Calculated properties

We ran RPBE on P substituting for Sc at the coincidence interface of Al₃Sc(111) with N-terminated WC-type TaN(0001) (solute coverage 1 atom per 0.87 nm², 1:4 coincidence cell, 0° rotation, TaN strained -1.6% and -1.6%) (remark: not checked against measurements; an idealized interface, with no sites tried inside the TaN) and found that its energy change on moving the solute from a substitutional site in bulk Al₃Sc to the most stable segregation site is -0.60 eV.

We ran PBEsol on Ag substituting for Al at the Σ5 (210)[001] symmetric tilt grain boundary in L12 Al3Sc (one solute atom per 1.12 nm²) (remark: not checked against measurements) and found that its energy change on moving the solute from a substitutional site in bulk Al₃Sc to the most stable segregation site is -0.55 eV.

When Al₃Sc(111)/SiO₂(0001) coincidence interface (α-quartz, O-terminated), Ti on Al site (solute coverage 1 atom per 0.87 nm², 3:4 coincidence cell, 30° rotation, SiO₂ strained 1.7% and 1.7%) is calculated with RPBE (remark: not checked against measurements; an idealized interface, with no sites tried inside the SiO2; the partner has distorted; a lower structure may exist), the energy change on moving the solute from a substitutional site in bulk Al₃Sc to the most stable segregation site is -0.41 eV.

When substitutional S on the Al site at the Al₃Sc(111)/Ru(0001) coincidence interface (area per solute 0.87 nm², surface cell ratio 3:13, relative rotation 16.1°, residual Ru strain 2.7% / 2.7%) is calculated with PBEsol (remark: not checked against measurements; an idealized interface, with no sites tried inside the Ru; the two sides sheared, so it depends on the coverage), the energy change on moving the solute from a substitutional site in bulk Al₃Sc to the most stable segregation site is -0.95 eV.

We ran RPBE on copper on Sc sites in the Al₃Sc(111) / N-terminated TiN(111) coincidence interface (solute coverage 1 atom per 0.87 nm², 1:4 coincidence cell, 0° rotation, TiN strained -3.4% and -3.4%) (remark: not checked against measurements; an idealized interface, with no sites tried inside the TiN) and found that its energy change on moving the solute from a substitutional site in bulk Al₃Sc to the most stable segregation site is -0.38 eV.

When Sc substituting for Al at the coincidence interface of Al3Sc(111) with two sheets of graphene (0.87 nm² per antisite atom, surface-cell ratio 3:16, rotation angle 30°, 1.8% and 1.8% strain applied to graphene) is calculated with rev-vdW-DF2 (remark: not checked against measurements; an idealized interface, with no sites tried inside the graphene; the antisite atom relaxes over 1 Å off that site), the energy change on moving the solute from a substitutional site in bulk Al₃Sc to the most stable segregation site is -0.95 eV.

When Sc substituting for Al at the metastable form of the coincidence interface of Al3Sc(111) with N-terminated wurtzite AlN(000-1) (one antisite in an interface area of 1.16 nm², surface-cell ratio 4:13, relative rotation 13.9°, mismatch accommodated in AlN (3.2%, 3.2%)) is calculated with PBEsol (remark: not checked against measurements; an idealized interface, with no sites tried inside the AlN; the clean interface may be only metastable), the energy change on moving the solute from a substitutional site in bulk Al₃Sc to the most stable segregation site is -1.84 eV.

We ran r2SCAN on Sc substituting for Al at the coincidence interface of Al3Sc(111) with Si-terminated 3C-SiC(111) (substituting on the most open Al site, one antisite atom per 1.16 nm², matched at 4:13 surface cells, rotated by 13.9°, SiC strained by 4.1% and 4.1%) (remark: not checked against measurements; an idealized interface, with no sites tried inside the SiC) and found that its energy change on moving the solute from a substitutional site in bulk Al₃Sc to the segregation site is -0.76 eV.